Simulation summary

At the r2SCAN, under hydrostatic pressure level, Ce3CmO8 [Pm-3m, no. 221] shows a bulk modulus under hydrostatic pressure of 187 GPa.